Calculated properties

When 6L MoS2 (AbA/CaC/AbA/BcB/AbA/BcB) (stacking listed bottom to top, anions in uppercase) is calculated with rev-vdW-DF2 (remark: not checked against measurements), the lattice constant a (taken from the isolated layer and kept fixed) is 3.163 Å, the electrostatic potential jump from the vacuum below to the vacuum above is -63.4 mV and the 2D polarization P_z (+z upward, normal to the layers) is -0.561 pC/m.
We ran optB86b-vdW on a parallel bilayer of GaSe-type InS on ZrSe2 sliding from AbC AbbA to AbC BccB stacking (anion positions in capital letters, lowest plane first, strained to remove the lattice mismatch) (remark: not checked against measurements) and found that its lattice constant a is 3.814 Å, its change in the vacuum-to-vacuum electric potential difference, top minus bottom is -32.4 mV and its switchable 2D polarisation (half the magnitude of the change in vertical dipole per unit area) is 0.143 pC/m.